DFT results

Formula; Space group; Method; Result; experiment
LiAsTeO6; P-31c; Boltzmann equation in r2SCAN; "off-diagonal fraction κ_OD/κ_L at 300 K (BTE, r2SCAN) 4.22 %; κ_L anisotropy (max/min) at 300 K from the r²SCAN phonon BTE 6.10; lattice thermal conductivity along the least conductive direction at 300 K (BTE, r2SCAN) 1.89 W/mK; r2SCAN average phonon linewidth-to-frequency ratio at 300 K 7.7 %; average lattice thermal conductivity at 300 K (r2SCAN) 8.32 W/mK"; -
sphalerite-type CdTe; -; Boltzmann equation in r2SCAN+rVV10; "off-diagonal fraction κ_OD/κ_L at 300 K (BTE, r2SCAN) 2.00 %; κ_L anisotropy (max/min) at 300 K from the r²SCAN phonon BTE 1.00; lattice thermal conductivity along the least conductive direction at 300 K (BTE, r2SCAN) 5.41 W/mK; mean relative phonon linewidth at 300 K (BTE, r2SCAN) 2.70 %; average lattice thermal conductivity at 300 K (r2SCAN+rVV10) 5.41 W/mK"; thermal conductivity 6.2 W/(m K)
CdBe2Te3; Cc; Boltzmann equation in r2SCAN; "off-diagonal fraction κ_OD/κ_L at 300 K (BTE, r2SCAN) 1.15 %; κ_L anisotropy (max/min) at 300 K from the r²SCAN phonon BTE 1.14; lattice thermal conductivity along the least conductive direction at 300 K (BTE, r2SCAN) 7.09 W/mK; mean relative phonon linewidth at 300 K (BTE, r2SCAN) 0.77 %; average lattice thermal conductivity at 300 K from the Boltzmann transport equation with r2SCAN 7.50 W/mK"; -
CuHg2AlSe4; I-4; Boltzmann equation in r2SCAN+rVV10; "off-diagonal fraction κ_OD/κ_L at 300 K (BTE, r2SCAN) 14.00 %; κ_L anisotropy (max/min) at 300 K from the r²SCAN phonon BTE 1.04; lattice thermal conductivity along the least conductive direction at 300 K (BTE, r2SCAN) 0.66 W/mK; mean relative phonon linewidth at 300 K (BTE, r2SCAN) 5.30 %; average lattice thermal conductivity at 300 K from the Boltzmann transport equation with r2SCAN 0.68 W/mK"; -
MgAl2GeN4; I-42m; Boltzmann equation in r2SCAN; "off-diagonal fraction κ_OD/κ_L at 300 K (BTE, r2SCAN) 0.18 %; κ_L anisotropy (max/min) at 300 K from the r²SCAN phonon BTE 1.04; lattice thermal conductivity along the least conductive direction at 300 K (BTE, r2SCAN) 89.98 W/mK; mean relative phonon linewidth at 300 K (BTE, r2SCAN) 0.25 %; average lattice thermal conductivity at 300 K (r2SCAN) 92.4 W/mK"; -
Sr2Ga2O5; Pbca; Boltzmann equation in r2SCAN; "off-diagonal fraction κ_OD/κ_L at 300 K (BTE, r2SCAN) 24.04 %; r2SCAN average phonon linewidth-to-frequency ratio at 300 K 3.1 %"; -
Gd2GeO5; P21/c; Boltzmann equation in r2SCAN; "off-diagonal fraction κ_OD/κ_L at 300 K (BTE, r2SCAN) 22.00 %; mean relative phonon linewidth at 300 K (BTE, r2SCAN) 2.90 %"; -
MgZnO2; P3m1; Boltzmann equation in r2SCAN; "off-diagonal fraction κ_OD/κ_L at 300 K (BTE, r2SCAN) 0.24 %; κ_L anisotropy (max/min) at 300 K from the r²SCAN phonon BTE 1.42; lattice thermal conductivity along the least conductive direction at 300 K (BTE, r2SCAN) 36.08 W/mK; mean relative phonon linewidth at 300 K (BTE, r2SCAN) 0.86 %; average lattice thermal conductivity at 300 K from the Boltzmann transport equation with r2SCAN 46.24 W/mK"; -
MgIn2N2; R-3m; Boltzmann equation in r2SCAN; "off-diagonal fraction κ_OD/κ_L at 300 K (BTE, r2SCAN) 2.00 %; κ_L anisotropy (max/min) at 300 K from the r²SCAN phonon BTE 1.07; r2SCAN phonon thermal conductivity κ_ph in the direction of poorest heat conduction at 300 K 9.24 W/mK; mean relative phonon linewidth at 300 K (BTE, r2SCAN) 2.80 %; average lattice thermal conductivity at 300 K from the Boltzmann transport equation with r2SCAN 9.66 W/mK"; -
Be2PbSiAs4; I-4; Boltzmann equation in r2SCAN; "off-diagonal fraction κ_OD/κ_L at 300 K (BTE, r2SCAN) 0.17 %; r2SCAN average phonon linewidth-to-frequency ratio at 300 K 0.4 %"; -
YMg2Cr3S8; R-3m; Boltzmann equation in r2SCAN; "off-diagonal fraction κ_OD/κ_L at 300 K (BTE, r2SCAN) 2.50 %; mean relative phonon linewidth at 300 K (BTE, r2SCAN) 0.69 %"; -
Ca9Sn3O2; P-3m1; Boltzmann equation in r2SCAN; "off-diagonal fraction κ_OD/κ_L at 300 K (BTE, r2SCAN) 9.99 %; κ_L anisotropy (max/min) at 300 K from the r²SCAN phonon BTE 1.09; lattice thermal conductivity along the least conductive direction at 300 K (BTE, r2SCAN) 4.00 W/mK; mean relative phonon linewidth at 300 K (BTE, r2SCAN) 1.88 %; average lattice thermal conductivity at 300 K from the Boltzmann transport equation with r2SCAN 4.23 W/mK"; -
Li5InS4; Pmmn; Boltzmann equation in r2SCAN+rVV10; "off-diagonal fraction κ_OD/κ_L at 300 K (BTE, r2SCAN) 7.87 %; κ_L anisotropy (max/min) at 300 K from the r²SCAN phonon BTE 1.36; lattice thermal conductivity along the least conductive direction at 300 K (BTE, r2SCAN) 2.68 W/mK; mean relative phonon linewidth at 300 K (BTE, r2SCAN) 4.02 %; average lattice thermal conductivity at 300 K from the Boltzmann transport equation with r2SCAN 3.07 W/mK"; -
monoclinic Cu2SiS3; Cc; Boltzmann equation in r2SCAN+rVV10; "off-diagonal fraction κ_OD/κ_L at 300 K (BTE, r2SCAN) 2.94 %; κ_L anisotropy (max/min) at 300 K from the r²SCAN phonon BTE 1.18; lattice thermal conductivity along the least conductive direction at 300 K (BTE, r2SCAN) 4.62 W/mK; mean relative phonon linewidth at 300 K (BTE, r2SCAN) 3.30 %; average lattice thermal conductivity at 300 K from the Boltzmann transport equation with r2SCAN 4.97 W/mK"; thermal conductivity 1.2 W/(m K) (low-temperature allotrope, polycrystal, 298 K)
SrZr(BO3)2; R-3; Boltzmann equation in r2SCAN; "off-diagonal fraction κ_OD/κ_L at 300 K (BTE, r2SCAN) 6.34 %; κ_L anisotropy (max/min) at 300 K from the r²SCAN phonon BTE 1.51; lattice thermal conductivity along the least conductive direction at 300 K (BTE, r2SCAN) 3.44 W/mK; r2SCAN average phonon linewidth-to-frequency ratio at 300 K 2.3 %; average lattice thermal conductivity at 300 K from the Boltzmann transport equation with r2SCAN 4.62 W/mK"; -
LuPaO4; P4/mmm; Boltzmann equation in r2SCAN; "off-diagonal fraction κ_OD/κ_L at 300 K (BTE, r2SCAN) 5.45 %; κ_L,max/κ_L,min (r2SCAN, 300 K) 1.17; r2SCAN phonon thermal conductivity κ_ph in the direction of poorest heat conduction at 300 K 9.29 W/mK; r2SCAN average phonon linewidth-to-frequency ratio at 300 K 2.8 %; average lattice thermal conductivity at 300 K from the Boltzmann transport equation with r2SCAN 10.37 W/mK"; -
Ba4TiO6; R-3c; Boltzmann equation in r2SCAN; "off-diagonal fraction κ_OD/κ_L at 300 K (BTE, r2SCAN) 20.59 %; κ_L anisotropy (max/min) at 300 K from the r²SCAN phonon BTE 1.24; r2SCAN phonon thermal conductivity κ_ph in the direction of poorest heat conduction at 300 K 1.93 W/mK; mean relative phonon linewidth at 300 K (BTE, r2SCAN) 5.40 %; average lattice thermal conductivity at 300 K from the Boltzmann transport equation with r2SCAN 2.08 W/mK"; -
chalcopyrite BeGeAs2; -; Boltzmann equation in r2SCAN; "off-diagonal fraction κ_OD/κ_L at 300 K (BTE, r2SCAN) 0.30 %; κ_L anisotropy (max/min) at 300 K from the r²SCAN phonon BTE 1.03; lattice thermal conductivity along the least conductive direction at 300 K (BTE, r2SCAN) 45.17 W/mK; mean relative phonon linewidth at 300 K (BTE, r2SCAN) 0.24 %; average lattice thermal conductivity at 300 K from the Boltzmann transport equation with r2SCAN 46.10 W/mK"; -
Ge2SiSb3; C2/m; Boltzmann equation in r2SCAN+D4; "off-diagonal fraction κ_OD/κ_L at 300 K (BTE, r2SCAN) 0.00 %; average lattice thermal conductivity at 300 K from the Boltzmann transport equation with r2SCAN 9.10 W/mK; mean relative phonon linewidth at 300 K (dispersion-corrected r2SCAN) 0.6 %; lattice thermal conductivity along the least conductive direction at 300 K (BTE, r2SCAN) 2.01 W/mK; κ_lat anisotropy (most conductive over least conductive direction) at T = 300 K in r2SCAN with a dispersion correction 8.7"; -
olivine-type BeAl2O4; -; Boltzmann equation in r2SCAN; "off-diagonal fraction κ_OD/κ_L at 300 K (BTE, r2SCAN) 2.65 %; κ_L anisotropy (max/min) at 300 K from the r²SCAN phonon BTE 1.70; lattice thermal conductivity along the least conductive direction at 300 K (BTE, r2SCAN) 20.23 W/mK; r2SCAN average phonon linewidth-to-frequency ratio at 300 K 0.6 %; average lattice thermal conductivity at 300 K (r2SCAN) 28.4 W/mK"; thermal conductivity 23 W/(m K) (single crystal, undoped)
AgIn2PSe2; I-4m2; Boltzmann equation in r2SCAN+rVV10; "off-diagonal fraction κ_OD/κ_L at 300 K (BTE, r2SCAN) 7.77 %; κ_L anisotropy (max/min) at 300 K from the r²SCAN phonon BTE 2.62; lattice thermal conductivity along the least conductive direction at 300 K (BTE, r2SCAN) 0.62 W/mK; mean relative phonon linewidth at 300 K (BTE, r2SCAN) 4.72 %; average lattice thermal conductivity at 300 K from the Boltzmann transport equation with r2SCAN 1.29 W/mK; r²SCAN+rVV10 κ_l,avg at T = 300 K and grain size d = 20 nm 0.838 W/mK"; -
Y3GaO6; Cmc21; Boltzmann equation in r2SCAN; "off-diagonal fraction κ_OD/κ_L at 300 K (BTE, r2SCAN) 7.74 %; κ_L,max/κ_L,min (r2SCAN, 300 K) 1.66; r2SCAN phonon thermal conductivity κ_ph in the direction of poorest heat conduction at 300 K 4.37 W/mK; r2SCAN average phonon linewidth-to-frequency ratio at 300 K 1.8 %; average lattice thermal conductivity at 300 K from the Boltzmann transport equation with r2SCAN 5.73 W/mK"; -
ZrAsTe; Immm; Boltzmann equation in r2SCAN; "off-diagonal fraction κ_OD/κ_L at 300 K (BTE, r2SCAN) 0.74 %; mean relative phonon linewidth at 300 K (BTE, r2SCAN) 0.67 %"; -
ZnSc2O4 spinel; -; Boltzmann equation in r2SCAN; "off-diagonal fraction κ_OD/κ_L at 300 K (BTE, r2SCAN) 3.54 %; κ_L anisotropy (max/min) at 300 K from the r²SCAN phonon BTE 1.00; lattice thermal conductivity along the least conductive direction at 300 K (BTE, r2SCAN) 15.31 W/mK; mean relative phonon linewidth at 300 K (BTE, r2SCAN) 1.76 %; average lattice thermal conductivity at 300 K (r2SCAN) 15.31 W/mK"; -